According to GGA-PBEsol, Mg-for-Si substitution at the (112)[1-10] symmetric tilt grain boundary in WSi$_{2}$ with the C11b structure (0.82 nm² per solute atom) (remark: not checked against measurements; the solute relaxes over 1 Å off that site) has a solute segregation energy to the energetically preferred site from a substitutional site in bulk WSi$_{2}$ (negative if bound) of -0.63 eV.